First-principles data

rev-vdW-DF2 run on AlH(Me-amd) adsorbed on Al-terminated NiAl(100), Me-amd: N,N'-dimethylacetamidinate finished: d(C–C) in the adsorbate = 1.52 Å, Al–H bond distance in the adsorbate = 1.60 Å
rev-vdW-DF2 run on CH₃CH₂CH₂CH₃/Ir(100) finished: d(C–C) in the adsorbate = 1.52 Å, C–H bond distance in the adsorbate = 1.15 Å